Computed values

r2SCAN+rVV10 predicts that the etch step (*Ge)2(*GeH)Ge(OH) + HF(g) → (*Ge)2(*GeH)GeF + H2O(g) (HF replacing OH) on Ge(100)-(2×1), with one OH and one H on each dimer, and every OH on the same side of the row (at the Ge that starts bonded to O at 1.80, Ge at 2.44, Ge at 2.45 and Ge at 2.52 Å, whose 1.80 Å bond breaks, 1.28 nm² cell) has a length of the new Ge-F bond in the product of 1.77 Å. r2SCAN+rVV10 gives the etch step (*Ge)2(*SiH)Ge• + COF2(g) → (*Ge)2(*SiH)GeF + COF(g) (the dangling bond taking F from COF2) on Si₀.₅Ge₀.₅(100)-2×1 with one H saturating the dangling bond of each dimer atom (1.22 nm² cell) (remark: one random arrangement of the alloy) a length of the new Ge-F bond in the product of 1.77 Å.